DFT results

Zr2VAuN [P4/mmm] by r²SCAN -> lattice constant a 4.518 Å, lattice constant c 3.875 Å
tetragonal TiTaSn$_4$ [I4/mcm], molybdenum at the titanium position, 1 in 4 by MS0 (remark: doubtful: it includes the strain energy of another functional's geometry) -> substitution energy 1.20 eV
TaSn2Se6, neutral Se-on-Sn antisite in a sheet, 27-atom cell, from the pure elements by HSE (remark: doubtful: it includes the strain energy of another functional's geometry) -> formation energy 2.10 eV
tetragonal Ru$_2$PtCuAl$_2$ [P4/mmm], palladium at the platinum position, 1 in 4 by r2SCAN+SOC -> density of states within about 0.4 eV of the Fermi level 0.788 states/eV per atom
orthorhombic AgCu$_7$ [Cmmm] by r²SCAN -> lattice constant a 5.202 Å, lattice constant b 10.39 Å, lattice constant c 3.612 Å
tetragonal CdHgSeTe [P-4m2], sulfur at the tellurium position (next to 4 Hg), 1 in 8 by SOGGA11 -> substitution energy 0.25 eV
monoclinic Pt$_2$Ni$_5$Al$_7$ [P2/m] by GGA-PBEsol -> volume 12.5 Å³ per atom
orthorhombic Ta$_5$MoSi$_8$ [Amm2] by MACE-MPA-0 (machine-learned potential) -> volume 14.9 Å³ per atom